{"formula": "vacancy on a Si site near the interface of pseudomorphic Ge on (001) Si", "case": "2.1 Å into the Si from interface 1, at a site bonded to 4 Si", "xc": "HSE06", "remark": "one site in one model; one charge is only metastable; the defect moves or rebonds away from this site; a nearby site is lower; a lower state of another sort isn't counted; this method missed its lab check; includes rebonding", "E − E_v of Ge for the vertical 0 → -1 transition [eV]": 0.02, "E − E_v of Ge for the vertical -1 → 0 transition [eV]": -0.26, "total mass-weighted displacement, 0/-1 [amu^½ Å]": 12.9}